Simulation summary

HSE06-D3//r2SCAN+rVV10 run on Mo(CO)6 adsorbed on α-cristobalite SiO2(101) with 4.9 Si-CH3 per nm², coverage 0.61 per nm², intact (remark: not checked against measurements) finished: adsorption energy (negative if bound) = -0.42 eV
r2SCAN+rVV10 run on BuPO3H2 adsorbed on Si(100)-(2×1), with one H on each dimer atom, associative (non-dissociative) adsorption at 0.42 nm⁻² (remark: not checked against measurements) finished: adsorption energy (negative if bound) = -0.67 eV